Simulation summary

Compound, Space group, Case, Method, Remark, Energy of formation [eV per atom]
BaLuTe2, P4/mmm, -, r2SCAN, -, -1.44
Li6SbAs, #187, (1+1) SL, LDA, doubtful: it includes the strain energy of another functional's geometry, -0.71
HfLiNO, #59, -, PBEsol, doubtful: two programs disagree under PBEsol, -2.23
ZrGe2, Fddd, -, r2SCAN, -, -0.54
AlCuRh2, #225, -, PET-OMat-S (machine-learned potential), -, -0.53
BaS3, #12, -, PET-OMat-S (machine-learned potential), -, -0.95
SrOF, #12, -, RPA@r2SCAN, -, -3.17
Al5ZrY4, #123, -, r2SCAN, -, -0.43
AgAuZnSiSe4, I-4, -, r2SCAN, -, -0.36
TaNi3, Pm-3n, -, MS1, -, -0.25
SnMg4SiO8, #216, -, optB86b-vdW, -, -2.72
PdTlKCl3Br, #6, -, vdW-DF3-opt2, -, -1.20
Au2SnInSb, P3m1, -, HSE06, doubtful: it relaxed to a cell whose proportions differ from the given one's by over 8%, -0.06
MgSr3N, #221, -, HSE06, -, -0.25
In5RuY, #123, -, WC, -, -0.33
In6Cu2YLa, #38, -, r2SCAN+SOC, -, -0.42
Ni2LaBaAs2, #164, -, SevenNet-l3i5 (machine-learned potential), -, -0.94
Ba2Au, Cmce, -, AM05, doubtful: it relaxed to a cell whose proportions differ from the given one's by over 8%, -0.33
CdP2, P63/mmc, -, HSE06, -, 0.09
Cu2Zr2GeSiAs2, #115, -, HSE06, doubtful: it includes the strain energy of another functional's geometry, -0.72
Ga5CuY, #123, -, MACE-MPA-0 (machine-learned potential), -, -0.35
AlGa3N3P, #156, -, PBEsol, -, -0.44
SiTe2, I-42d, -, r2SCAN, -, -0.09
Sn4S2SeTe, C2/m, -, r2SCAN, -, -0.35
SnIrNiTi, #119, -, r2SCAN+rVV10, -, -0.55
La3TeS2, #164, -, HSE06, -, -2.16
CuZn2AlS4, I-42m, -, r2SCAN+D3(BJ)-ATM, -, -1.03
PbLi2K2O4, #12, -, rSCAN, doubtful: it includes the strain energy of another functional's geometry, -1.65
BiInY6C2, #225, -, MACE-MPA-0 (machine-learned potential), -, -0.61
Ru5Pt, P-62m, -, BEEF-vdW, -, 0.01
AuLuO2, #194, -, MACE-MPA-0 (machine-learned potential), -, -2.44
RbNaTe, #189, -, MACE-MPA-0 (machine-learned potential), -, -0.77